Simulation summary

tetragonal HfPtMn [I4mm] by DFT (PBEsol) → longitudinal sound velocity v<sub>l</sub> (polycrystalline) 4.111 km/s, polycrystalline shear wave velocity 2.074 km/s, θ<sub>D</sub> from elastic constants 273.6 K
cubic Ni<sub>3</sub>CuO [Pm-3m] by PET-OMat-S (machine-learned potential) → longitudinal sound velocity v<sub>l</sub> (polycrystalline) 4.237 km/s, polycrystalline shear wave velocity 2.269 km/s, θ<sub>D</sub> from elastic constants 333.4 K
cubic triniobium tin by PET-OMat-S (machine-learned potential) (remark: doubtful: the cell is unstable against strain in DFT) → longitudinal sound velocity v<sub>l</sub> (polycrystalline) 4.629 km/s, polycrystalline shear wave velocity 1.811 km/s, θ<sub>D</sub> from elastic constants 229.4 K [measured: Debye temperature 228 K (calorimetric)]
orthorhombic Fe<sub>3</sub>PdPtNi<sub>7</sub> [Pmmm] by DFT (r2SCAN) → longitudinal sound velocity v<sub>l</sub> (polycrystalline) 5.742 km/s, polycrystalline shear wave velocity 3.078 km/s, θ<sub>D</sub> from elastic constants 450.1 K
cubic Rb<sub>3</sub>TcH<sub>6</sub> [Fm-3m] by DFT (r2SCAN) → longitudinal sound velocity v<sub>l</sub> (polycrystalline) 3.550 km/s, polycrystalline shear wave velocity 2.054 km/s, θ<sub>D</sub> from elastic constants 261.1 K
cubic YTiH<sub>6</sub> [Fm-3m] by SevenNet-l3i5 (machine-learned potential) → longitudinal sound velocity v<sub>l</sub> (polycrystalline) 6.468 km/s, polycrystalline shear wave velocity 3.144 km/s, θ<sub>D</sub> from elastic constants 420.4 K
cubic PuZn<sub>2</sub> [Fd-3m] by PET-OMat-S (machine-learned potential) → longitudinal sound velocity v<sub>l</sub> (polycrystalline) 2.908 km/s, polycrystalline shear wave velocity 1.565 km/s, θ<sub>D</sub> from elastic constants 195.0 K
cubic UPt<sub>4</sub>Ag [F-43m] by PET-OMat-S (machine-learned potential) → longitudinal sound velocity v<sub>l</sub> (polycrystalline) 4.114 km/s, polycrystalline shear wave velocity 2.242 km/s, θ<sub>D</sub> from elastic constants 284.4 K